Q: What does r2SCAN+rVV10 give for PbPaCl6 in C2/m?
A: The 6s orbital population per Pb atom (occupied states) is 2.0, the VBM-referenced center of mass of the occupied Pb 6s partial DOS is -8.14 eV, the 6p orbital population per Pb atom (occupied states) is 1.2, the 6d orbital population per Pa atom (occupied states) is 2.1, the 5f orbital population per Pa atom (occupied states) is 1.8 and the VBM-referenced center of mass of the occupied Pa 5f partial DOS is -1.56 eV.

Q: What does r2SCAN+U give for LaYCo2O6 in Pmc21, orthorhombic?
A: The 3d orbital population per Co atom (occupied states) is 7.1, the VBM-referenced center of mass of the occupied Co 3d partial DOS is -2.25 eV, the 2p orbital population per O atom (occupied states) is 4.9 and the VBM-referenced center of mass of the occupied O 2p partial DOS is -2.52 eV.

Q: What does DFT-r2SCAN give for Ti2Ta2Mo in C2/m?
A: The 3d orbital population per Ti atom (occupied states) is 2.8, the occupied Ti 3d band center relative to the Fermi level is -1.29 eV, the 5d orbital population per Ta atom (occupied states) is 4.0, the occupied Ta 5d band center relative to the Fermi level is -1.81 eV, the 4d orbital population per Mo atom (occupied states) is 5.5 and the occupied Mo 4d band center relative to the Fermi level is -1.92 eV.

Q: What does DFT-r2SCAN give for Sc2MoRh9 in P4/mmm, tetragonal?
A: The 3d orbital population per Sc atom (occupied states) is 1.8, the occupied Sc 3d band center relative to the Fermi level is -2.45 eV, the 4d orbital population per Mo atom (occupied states) is 5.0, the occupied Mo 4d band center relative to the Fermi level is -3.35 eV, the 4d orbital population per Rh atom (occupied states) is 8.2 and the occupied Rh 4d band center relative to the Fermi level is -2.72 eV.

Task: estimate the DFT-r2SCAN result for Ba3Au5 in Cmcm, orthorhombic.
Answer: 5p orbital population per Ba atom (occupied states) 6.0, occupied Ba 5p band center relative to the Fermi level -14.13 eV, 5d orbital population per Au atom (occupied states) 9.8 and occupied Au 5d band center relative to the Fermi level -4.47 eV

Q: What does DFT-r2SCAN give for AuGeAs2 in I-42d, tetragonal?
A: The 5d orbital population per Au atom (occupied states) is 9.5, the occupied Au 5d band center relative to the Fermi level is -4.64 eV, the 4s orbital population per Ge atom (occupied states) is 1.4, the occupied Ge 4s band center relative to the Fermi level is -9.28 eV, the 4p orbital population per Ge atom (occupied states) is 2.4 and the 4s orbital population per As atom (occupied states) is 1.7.

Q: What does r2SCAN+rVV10 give for C5H10N2O in Cc, monoclinic?
A: The 2p orbital population per C atom (occupied states) is 2.8, the VBM-referenced center of mass of the occupied C 2p partial DOS is -5.06 eV, the 1s orbital population per H atom (occupied states) is 0.6, the VBM-referenced center of mass of the occupied H 1s partial DOS is -5.74 eV, the 2p orbital population per O atom (occupied states) is 5.0 and the VBM-referenced center of mass of the occupied O 2p partial DOS is -4.26 eV.

Q: What does DFT-r2SCAN give for Zr2O(AsO4)2 in Cmce, orthorhombic?
A: The 4d orbital population per Zr atom (occupied states) is 1.7, the VBM-referenced center of mass of the occupied Zr 4d partial DOS is -3.01 eV, the 4s orbital population per As atom (occupied states) is 0.5, the VBM-referenced center of mass of the occupied As 4s partial DOS is -8.37 eV, the 4p orbital population per As atom (occupied states) is 1.1 and the VBM-referenced center of mass of the occupied As 4p partial DOS is -4.67 eV.

Task: estimate the DFT-r2SCAN result for Ca2Ag12Al5 in R-3m, rhombohedral.
Answer: 4d orbital population per Ag atom (occupied states) 9.8, occupied Ag 4d band center relative to the Fermi level -5.24 eV, 3p orbital population per Al atom (occupied states) 2.7 and occupied Al 3p band center relative to the Fermi level -3.44 eV

Q: What does DFT-r2SCAN give for Na3Cd2SbO6 in C2/m, monoclinic?
A: The 4d orbital population per Cd atom (occupied states) is 10, the VBM-referenced center of mass of the occupied Cd 4d partial DOS is -6.40 eV, the 5s orbital population per Sb atom (occupied states) is 0.7, the VBM-referenced center of mass of the occupied Sb 5s partial DOS is -7.43 eV, the 5p orbital population per Sb atom (occupied states) is 1.1 and the VBM-referenced center of mass of the occupied Sb 5p partial DOS is -3.91 eV.

Q: What does r2SCAN+U give for MgMnO2 in Fd-3m, cubic?
A: The 3d orbital population per Mn atom (occupied states) is 5.2, the VBM-referenced center of mass of the occupied Mn 3d partial DOS is -2.71 eV, the 2p orbital population per O atom (occupied states) is 5.4 and the VBM-referenced center of mass of the occupied O 2p partial DOS is -3.76 eV.

Q: What does DFT-r2SCAN give for PtCu3Au in C2/c, monoclinic?
A: The 5d orbital population per Pt atom (occupied states) is 9.3, the occupied Pt 5d band center relative to the Fermi level is -2.98 eV, the 3d orbital population per Cu atom (occupied states) is 9.8, the occupied Cu 3d band center relative to the Fermi level is -2.52 eV, the 5d orbital population per Au atom (occupied states) is 9.7 and the occupied Au 5d band center relative to the Fermi level is -4.89 eV.

Q: What does DFT-r2SCAN give for TiRhPtCu in F-43m, cubic?
A: The 3d orbital population per Ti atom (occupied states) is 2.7, the occupied Ti 3d band center relative to the Fermi level is -3.10 eV, the 4d orbital population per Rh atom (occupied states) is 8.4, the occupied Rh 4d band center relative to the Fermi level is -3.00 eV, the 5d orbital population per Pt atom (occupied states) is 9.0 and the occupied Pt 5d band center relative to the Fermi level is -4.33 eV.

Task: estimate the DFT-r2SCAN result for Ti6ZnC in R-3, rhombohedral.
Answer: 3d orbital population per Ti atom (occupied states) 2.9, occupied Ti 3d band center relative to the Fermi level -1.36 eV, 3d orbital population per Zn atom (occupied states) 9.9, occupied Zn 3d band center relative to the Fermi level -6.88 eV, 2p orbital population per C atom (occupied states) 3.4 and occupied C 2p band center relative to the Fermi level -3.79 eV

Task: estimate the r2SCAN+rVV10 result for RbCeAlS4 in P21/m, monoclinic.
Answer: 4p orbital population per Rb atom (occupied states) 6.0, VBM-referenced center of mass of the occupied Rb 4p partial DOS -10.16 eV, 5d orbital population per Ce atom (occupied states) 2.0, 4f orbital population per Ce atom (occupied states) 1.0, VBM-referenced center of mass of the occupied Ce 4f partial DOS -1.19 eV and 3p orbital population per Al atom (occupied states) 1.6

Q: What does DFT-r2SCAN give for Sc5Rh6Zn in Immm?
A: The 3d orbital population per Sc atom (occupied states) is 1.8, the occupied Sc 3d band center relative to the Fermi level is -2.65 eV, the 4d orbital population per Rh atom (occupied states) is 8.5, the occupied Rh 4d band center relative to the Fermi level is -2.71 eV, the 3d orbital population per Zn atom (occupied states) is 10 and the occupied Zn 3d band center relative to the Fermi level is -7.00 eV.